Within r2SCAN ΔSCF on r2SCAN+rVV10 geometries, a surface Pt atom (bonded to 9 Pt, and to Mo of the adsorbate; level with the adsorbate-free surface's top heavy atom) beside the adsorbed product of the step MoO2Cl2 → MoO2Cl* + Cl* on adsorbate-free Pt(111) (surface coverage 0.94 nm⁻²) (remark: its lab check passed, but had no case like this; the program warned about the relaxation's electronic state; the product may have lower forms) is found to have a core-level Pt 4f7/2 binding energy (from the Fermi level, calibrated to one measured line) of 70.72 eV, a core-level Pt 4f7/2 binding-energy shift (relative to the substrate's own line) of -0.34 eV, an initial-state part of the Pt 4f7/2 shift (relative to the substrate's own line) of -0.50 eV and a final-state (screening) part of the Pt 4f7/2 shift (relative to the substrate's own line) of 0.16 eV.